Task: estimate the rev-vdW-DF2 result for IrF<sub>5</sub> on Ir(100).
Answer: zero-point energy change on adsorption 0.01 eV, net Bader charge on the adsorbate -1.19 e, work function change on adsorption (one adsorbate per 1.19 nm²) 0.81 eV and highest harmonic wavenumber of the adsorbate 596 cm-1